DFT results

According to r2SCAN, orthorhombic ZnGeN₂ (space group Pna2₁) (temperature: 300) has a maximum directional lattice thermal conductivity at room temperature from the Boltzmann transport equation with r2SCAN of 65.15 W/m-K, a mean κ_lat at room temperature with no phonon–isotope scattering (r2SCAN phonon BTE) of 68.05 W/m-K, a four-phonon scattering fraction for heat-carrying modes at room temperature from the Boltzmann transport equation with r2SCAN of 3.6 %, a mean free path above which phonons carry half of the heat at room temperature (Boltzmann transport, r²SCAN) of 453.2 nm, an aa component of the lattice thermal conductivity tensor at room temperature (BTE with r2SCAN force constants) of 60.92 W/m-K and a κL along b at room temperature (r2SCAN, phonon BTE) of 62.96 W/m-K.

At the r²SCAN+rVV10 level, AgInAl4Te8 (space group C2) shows a maximum directional lattice thermal conductivity at room temperature from the Boltzmann transport equation with r2SCAN of 2.42 W/m-K.

At the r²SCAN+rVV10 level, Bi3 La1 Sr3 (space group R3c) (temperature: 300) shows a maximum directional lattice thermal conductivity at room temperature from the Boltzmann transport equation with r2SCAN of 1.46 W/m-K, a mean κ_lat at room temperature with no phonon–isotope scattering (r2SCAN phonon BTE) of 1.30 W/m-K, a four-phonon scattering fraction for heat-carrying modes at room temperature from the Boltzmann transport equation with r2SCAN of 6.6 %, a mean free path above which phonons carry half of the heat at room temperature (Boltzmann transport, r²SCAN) of 22.3 nm, an aa component of the lattice thermal conductivity tensor at room temperature (BTE with r2SCAN force constants) of 1.21 W/m-K and a κL along b at room temperature (r2SCAN, phonon BTE) of 1.21 W/m-K.

At the r²SCAN+rVV10 level, In1 Na1 P2 Sn1 (space group R3m) (temperature: 300) shows a maximum directional lattice thermal conductivity at room temperature from the Boltzmann transport equation with r2SCAN of 5.60 W/m-K, a mean κ_lat at room temperature with no phonon–isotope scattering (r2SCAN phonon BTE) of 4.44 W/m-K, a four-phonon scattering fraction for heat-carrying modes at room temperature from the Boltzmann transport equation with r2SCAN of 13.6 %, a mean free path above which phonons carry half of the heat at room temperature (Boltzmann transport, r²SCAN) of 25.7 nm, an aa component of the lattice thermal conductivity tensor at room temperature (BTE with r2SCAN force constants) of 5.60 W/m-K and a κL along b at room temperature (r2SCAN, phonon BTE) of 5.60 W/m-K.

At the r2SCAN level, spinel MgCo₂O₄ (temperature: 300) shows a maximum directional lattice thermal conductivity at room temperature from the Boltzmann transport equation with r2SCAN of 64.18 W/m-K, a mean κ_lat at room temperature with no phonon–isotope scattering (r2SCAN phonon BTE) of 64.94 W/m-K, a four-phonon scattering fraction for heat-carrying modes at room temperature from the Boltzmann transport equation with r2SCAN of 2.1 %, a mean free path above which phonons carry half of the heat at room temperature (Boltzmann transport, r²SCAN) of 196.6 nm, an aa component of the lattice thermal conductivity tensor at room temperature (BTE with r2SCAN force constants) of 64.18 W/m-K and a κL along b at room temperature (r2SCAN, phonon BTE) of 64.18 W/m-K.

At the r2SCAN level, Al1 F3 (space group Cmcm) shows a maximum directional lattice thermal conductivity at room temperature from the Boltzmann transport equation with r2SCAN of 13.40 W/m-K and a r2SCAN isotope effect P = (κ_pure − κ_nat)/κ_nat on the lattice thermal conductivity at room temperature of 0 %.

According to r²SCAN+rVV10, CsNaSn2Sb2 (space group R3m) has a maximum directional lattice thermal conductivity at room temperature from the Boltzmann transport equation with r2SCAN of 1.21 W/m-K.

According to r²SCAN+rVV10, Ba1 Cu2 Se2 Sn1 Te2 (space group P3₁21) (temperature: 300) has a maximum directional lattice thermal conductivity at room temperature from the Boltzmann transport equation with r2SCAN of 1.00 W/m-K, a mean κ_lat at room temperature with no phonon–isotope scattering (r2SCAN phonon BTE) of 0.99 W/m-K, a four-phonon scattering fraction for heat-carrying modes at room temperature from the Boltzmann transport equation with r2SCAN of 8.4 %, a mean free path above which phonons carry half of the heat at room temperature (Boltzmann transport, r²SCAN) of 43.7 nm, an aa component of the lattice thermal conductivity tensor at room temperature (BTE with r2SCAN force constants) of 1.00 W/m-K and a κL along b at room temperature (r2SCAN, phonon BTE) of 1.00 W/m-K.

According to r2SCAN, PtS (space group P42/mmc) (temperature: 300) has a maximum directional lattice thermal conductivity at room temperature from the Boltzmann transport equation with r2SCAN of 75.88 W/m-K, a mean κ_lat at room temperature with no phonon–isotope scattering (r2SCAN phonon BTE) of 78.87 W/m-K, a four-phonon contribution to the total scattering rate of heat-carrying phonons at room temperature (r2SCAN) of 9 %, a mean free path above which phonons carry half of the heat at room temperature (Boltzmann transport, r²SCAN) of 187.6 nm, an aa component of the lattice thermal conductivity tensor at room temperature (BTE with r2SCAN force constants) of 75.88 W/m-K and a κL along b at room temperature (r2SCAN, phonon BTE) of 75.88 W/m-K.

According to r²SCAN+rVV10, SbSe (space group Cmce) (temperature: 300) has a maximum directional lattice thermal conductivity at room temperature from the Boltzmann transport equation with r2SCAN of 2.22 W/m-K, a mean κ_lat at room temperature with no phonon–isotope scattering (r2SCAN phonon BTE) of 1.16 W/m-K, a four-phonon scattering fraction for heat-carrying modes at room temperature from the Boltzmann transport equation with r2SCAN of 18.2 % and a mean free path above which phonons carry half of the heat at room temperature (Boltzmann transport, r²SCAN) of 14.0 nm.

At the r²SCAN+rVV10 level, Cd2 Hg1 Se4 Zn1 (space group Pmn2₁) (temperature: 300) shows a maximum directional lattice thermal conductivity at room temperature from the Boltzmann transport equation with r2SCAN of 1.30 W/m-K, a mean κ_lat at room temperature with no phonon–isotope scattering (r2SCAN phonon BTE) of 1.20 W/m-K, a four-phonon contribution to the total scattering rate of heat-carrying phonons at room temperature (dispersion-corrected r2SCAN) of 32 %, a mean free path above which phonons carry half of the heat at room temperature (Boltzmann transport, r²SCAN) of 27.4 nm, an aa component of the lattice thermal conductivity tensor at room temperature (BTE with r2SCAN force constants) of 1.30 W/m-K and a κL along b at room temperature (r2SCAN, phonon BTE) of 1.06 W/m-K.

At the r²SCAN+rVV10 level, ordered Ge₀.₅Si₀.₅C (space group P4̄m2) (temperature: 300) shows a maximum directional lattice thermal conductivity at room temperature from the Boltzmann transport equation with r2SCAN of 259.76 W/m-K, a mean κ_lat at room temperature with no phonon–isotope scattering (r2SCAN phonon BTE) of 371.24 W/m-K, a four-phonon scattering fraction for heat-carrying modes at room temperature from the Boltzmann transport equation with r2SCAN of 1.0 %, a mean free path above which phonons carry half of the heat at room temperature (Boltzmann transport, r²SCAN) of 709.0 nm, an aa component of the lattice thermal conductivity tensor at room temperature (BTE with r2SCAN force constants) of 259.76 W/m-K and a κL along b at room temperature (r2SCAN, phonon BTE) of 259.76 W/m-K.

According to r²SCAN+rVV10, KGaAl2SnP4 (space group P63mc) (temperature: 300) has a maximum directional lattice thermal conductivity at room temperature from the Boltzmann transport equation with r2SCAN of 16.63 W/m-K, a mean κ_lat at room temperature with no phonon–isotope scattering (r2SCAN phonon BTE) of 12.42 W/m-K, a four-phonon scattering fraction for heat-carrying modes at room temperature from the Boltzmann transport equation with r2SCAN of 12.1 %, a mean free path above which phonons carry half of the heat at room temperature (Boltzmann transport, r²SCAN) of 38.9 nm, an aa component of the lattice thermal conductivity tensor at room temperature (BTE with r2SCAN force constants) of 16.63 W/m-K and a κL along b at room temperature (r2SCAN, phonon BTE) of 16.63 W/m-K.

At the r2SCAN level, O5 P1 V1 (space group Imm2) (temperature: 300) shows a maximum directional lattice thermal conductivity at room temperature from the Boltzmann transport equation with r2SCAN of 6.28 W/m-K, a mean κ_lat at room temperature with no phonon–isotope scattering (r2SCAN phonon BTE) of 4.66 W/m-K, a four-phonon scattering fraction for heat-carrying modes at room temperature from the Boltzmann transport equation with r2SCAN of 17.8 %, a mean free path above which phonons carry half of the heat at room temperature (Boltzmann transport, r²SCAN) of 10.8 nm, an aa component of the lattice thermal conductivity tensor at room temperature (BTE with r2SCAN force constants) of 6.12 W/m-K and a κL along b at room temperature (r2SCAN, phonon BTE) of 6.28 W/m-K.

According to r2SCAN, Mo1 N4 Sc2 (space group Fd3̄m) (temperature: 300) has a maximum directional lattice thermal conductivity at room temperature from the Boltzmann transport equation with r2SCAN of 16.38 W/m-K, a mean κ_lat at room temperature with no phonon–isotope scattering (r2SCAN phonon BTE) of 16.59 W/m-K, a four-phonon scattering fraction for heat-carrying modes at room temperature from the Boltzmann transport equation with r2SCAN of 4.4 %, a mean free path above which phonons carry half of the heat at room temperature (Boltzmann transport, r²SCAN) of 100.1 nm, an aa component of the lattice thermal conductivity tensor at room temperature (BTE with r2SCAN force constants) of 16.38 W/m-K and a κL along b at room temperature (r2SCAN, phonon BTE) of 16.38 W/m-K.

At the r2SCAN level, Be1 Ge1 Li2 S4 (space group C222₁) shows a maximum directional lattice thermal conductivity at room temperature from the Boltzmann transport equation with r2SCAN of 5.85 W/m-K.

At the r2SCAN level, rhombohedral Lu6MoO12 (space group R-3) (temperature: 300) shows a maximum directional lattice thermal conductivity at room temperature from the Boltzmann transport equation with r2SCAN of 3.63 W/m-K, a mean κ_lat at room temperature with no phonon–isotope scattering (r2SCAN phonon BTE) of 3.06 W/m-K, a four-phonon scattering fraction for heat-carrying modes at room temperature from the Boltzmann transport equation with r2SCAN of 19.6 %, a mean free path above which phonons carry half of the heat at room temperature (Boltzmann transport, r²SCAN) of 33.2 nm, an aa component of the lattice thermal conductivity tensor at room temperature (BTE with r2SCAN force constants) of 2.77 W/m-K and a κL along b at room temperature (r2SCAN, phonon BTE) of 2.77 W/m-K.

According to r²SCAN+rVV10, Be4 Cd1 Te5 (space group P4̄m2) (temperature: 300) has a maximum directional lattice thermal conductivity at room temperature from the Boltzmann transport equation with r2SCAN of 14.17 W/m-K, a mean κ_lat at room temperature with no phonon–isotope scattering (r2SCAN phonon BTE) of 12.28 W/m-K, a four-phonon scattering fraction for heat-carrying modes at room temperature from the Boltzmann transport equation with r2SCAN of 10.0 %, a mean free path above which phonons carry half of the heat at room temperature (Boltzmann transport, r²SCAN) of 56.2 nm, an aa component of the lattice thermal conductivity tensor at room temperature (BTE with r2SCAN force constants) of 14.17 W/m-K and a κL along b at room temperature (r2SCAN, phonon BTE) of 14.17 W/m-K.

According to r²SCAN+rVV10, In2 Rb1 Se4 Tl1 (space group P4/nbm) (temperature: 300) has a maximum directional lattice thermal conductivity at room temperature from the Boltzmann transport equation with r2SCAN of 1.13 W/m-K, a mean κ_lat at room temperature with no phonon–isotope scattering (r2SCAN phonon BTE) of 0.63 W/m-K, a four-phonon scattering fraction for heat-carrying modes at room temperature from the Boltzmann transport equation with r2SCAN of 24.0 %, a mean free path above which phonons carry half of the heat at room temperature (Boltzmann transport, r²SCAN) of 3.3 nm, an aa component of the lattice thermal conductivity tensor at room temperature (BTE with r2SCAN force constants) of 0.37 W/m-K and a κL along b at room temperature (r2SCAN, phonon BTE) of 0.37 W/m-K.

At the r²SCAN+rVV10 level, Hg1 Te6 (space group C2) shows a maximum directional lattice thermal conductivity at room temperature from the Boltzmann transport equation with r2SCAN of 0.69 W/m-K.

At the r2SCAN level, Be4 O7 Se1 (space group P1) shows a maximum directional lattice thermal conductivity at room temperature from the Boltzmann transport equation with r2SCAN of 9.33 W/m-K.

As measured, Ag1 In1 Te2 (I-42d) has a thermal conductivity of 0.015 W/(cm K), or 1.5 W/(m K) (chalcopyrite). According to r²SCAN+rVV10, Ag1 In1 Te2 (space group I4̄2d) (temperature: 300) has a maximum directional lattice thermal conductivity at room temperature from the Boltzmann transport equation with r2SCAN of 1.69 W/m-K, a mean κ_lat at room temperature with no phonon–isotope scattering (r2SCAN phonon BTE) of 1.60 W/m-K, a four-phonon scattering fraction for heat-carrying modes at room temperature from the Boltzmann transport equation with r2SCAN of 35.0 %, a mean free path above which phonons carry half of the heat at room temperature (Boltzmann transport, r²SCAN) of 96.3 nm, an aa component of the lattice thermal conductivity tensor at room temperature (BTE with r2SCAN force constants) of 1.55 W/m-K and a κL along b at room temperature (r2SCAN, phonon BTE) of 1.55 W/m-K.

At the r2SCAN level, Bi2 Nb3 Ni1 O13 Pb1 Tl1 (space group P1) (temperature: 300) (remark: without scattering by spins) shows a maximum directional lattice thermal conductivity at room temperature from the Boltzmann transport equation with r2SCAN of 1.61 W/m-K, a mean κ_lat at room temperature with no phonon–isotope scattering (r2SCAN phonon BTE) of 1.56 W/m-K, an aa component of the lattice thermal conductivity tensor at room temperature (BTE with r2SCAN force constants) of 1.61 W/m-K, a κL along b at room temperature (r2SCAN, phonon BTE) of 1.58 W/m-K and a lattice contribution to the c-axis thermal conductivity at room temperature from Boltzmann transport theory at the r2SCAN level of 1.56 W/m-K.

According to r2SCAN, Cu2 Hg1 S2 Se2 Si1 (space group C2) has a maximum directional lattice thermal conductivity at room temperature from the Boltzmann transport equation with r2SCAN of 1.51 W/m-K.

According to r²SCAN+D4, At2 Zr1 (space group P6₃/mmc) (temperature: 300) has a maximum directional lattice thermal conductivity at room temperature from the Boltzmann transport equation with r2SCAN of 9.23 W/m-K, a mean κ_lat at room temperature with no phonon–isotope scattering (r2SCAN phonon BTE) of 6.43 W/m-K, a four-phonon scattering fraction for heat-carrying modes at room temperature from the Boltzmann transport equation with r2SCAN of 7.3 %, a mean free path above which phonons carry half of the heat at room temperature (Boltzmann transport, r²SCAN) of 66.8 nm, an aa component of the lattice thermal conductivity tensor at room temperature (BTE with r2SCAN force constants) of 9.23 W/m-K and a κL along b at room temperature (r2SCAN, phonon BTE) of 9.23 W/m-K.

According to r2SCAN, cubic In₂Ge₂O₇ (temperature: 300) has a maximum directional lattice thermal conductivity at room temperature from the Boltzmann transport equation with r2SCAN of 2.60 W/m-K, a mean κ_lat at room temperature with no phonon–isotope scattering (r2SCAN phonon BTE) of 2.62 W/m-K, a four-phonon scattering fraction for heat-carrying modes at room temperature from the Boltzmann transport equation with r2SCAN of 19.0 %, a mean free path above which phonons carry half of the heat at room temperature (Boltzmann transport, r²SCAN) of 6.7 nm, an aa component of the lattice thermal conductivity tensor at room temperature (BTE with r2SCAN force constants) of 2.60 W/m-K and a κL along b at room temperature (r2SCAN, phonon BTE) of 2.60 W/m-K.

At the r²SCAN+rVV10 level, Hf1 Sb4 Sr4 (space group P4̄3n) (temperature: 300) shows a maximum directional lattice thermal conductivity at room temperature from the Boltzmann transport equation with r2SCAN of 1.13 W/m-K, a mean κ_lat at room temperature with no phonon–isotope scattering (r2SCAN phonon BTE) of 1.13 W/m-K, a four-phonon scattering fraction for heat-carrying modes at room temperature from the Boltzmann transport equation with r2SCAN of 4.2 %, a mean free path above which phonons carry half of the heat at room temperature (Boltzmann transport, r²SCAN) of 73.6 nm, an aa component of the lattice thermal conductivity tensor at room temperature (BTE with r2SCAN force constants) of 1.13 W/m-K and a κL along b at room temperature (r2SCAN, phonon BTE) of 1.13 W/m-K.

According to r2SCAN, Al2 Ge2 Os3 Si1 (space group P4̄n2) (temperature: 300) has a maximum directional lattice thermal conductivity at room temperature from the Boltzmann transport equation with r2SCAN of 2.72 W/m-K, a mean κ_lat at room temperature with no phonon–isotope scattering (r2SCAN phonon BTE) of 2.51 W/m-K, a four-phonon scattering fraction for heat-carrying modes at room temperature from the Boltzmann transport equation with r2SCAN of 15.9 %, a mean free path above which phonons carry half of the heat at room temperature (Boltzmann transport, r²SCAN) of 48.2 nm, an aa component of the lattice thermal conductivity tensor at room temperature (BTE with r2SCAN force constants) of 2.72 W/m-K and a κL along b at room temperature (r2SCAN, phonon BTE) of 2.72 W/m-K.

According to r²SCAN+rVV10, chalcopyrite ZnSnN2 (space group I-42d) has a maximum directional lattice thermal conductivity at room temperature from the Boltzmann transport equation with r2SCAN of 54.85 W/m-K and a κL enhancement of the isotopically pure crystal over natural abundance at room temperature in r2SCAN with van der Waals interactions of 16.5 %.

According to r2SCAN, Cs2ZnAlAs2Br (space group I-4m2) (temperature: 300) has a maximum directional lattice thermal conductivity at room temperature from the Boltzmann transport equation with r2SCAN of 1.91 W/m-K, a mean κ_lat at room temperature with no phonon–isotope scattering (r2SCAN phonon BTE) of 1.50 W/m-K, a four-phonon contribution to the total scattering rate of heat-carrying phonons at room temperature (r2SCAN) of 18 %, a mean free path above which phonons carry half of the heat at room temperature (Boltzmann transport, r²SCAN) of 7.3 nm, an aa component of the lattice thermal conductivity tensor at room temperature (BTE with r2SCAN force constants) of 1.91 W/m-K and a κL along b at room temperature (r2SCAN, phonon BTE) of 1.91 W/m-K.

At the r²SCAN+rVV10 level, romarchite (SnO) (temperature: 300) (remark: without scattering by electrons) shows a maximum directional lattice thermal conductivity at room temperature from the Boltzmann transport equation with r2SCAN of 12.24 W/m-K, a mean κ_lat at room temperature with no phonon–isotope scattering (r2SCAN phonon BTE) of 9.61 W/m-K, an aa component of the lattice thermal conductivity tensor at room temperature (BTE with r2SCAN force constants) of 12.24 W/m-K, a κL along b at room temperature (r2SCAN, phonon BTE) of 12.24 W/m-K and a lattice contribution to the c-axis thermal conductivity at room temperature from Boltzmann transport theory at the r2SCAN level of 4.00 W/m-K.

At the r2SCAN level, Al2 Ga3 La2 O12 Y1 (space group I4₁/acd) (temperature: 300) shows a maximum directional lattice thermal conductivity at room temperature from the Boltzmann transport equation with r2SCAN of 7.47 W/m-K, a mean κ_lat at room temperature with no phonon–isotope scattering (r2SCAN phonon BTE) of 6.87 W/m-K, a four-phonon scattering fraction for heat-carrying modes at room temperature from the Boltzmann transport equation with r2SCAN of 3.4 %, a mean free path above which phonons carry half of the heat at room temperature (Boltzmann transport, r²SCAN) of 156.0 nm, an aa component of the lattice thermal conductivity tensor at room temperature (BTE with r2SCAN force constants) of 6.56 W/m-K and a κL along b at room temperature (r2SCAN, phonon BTE) of 6.56 W/m-K.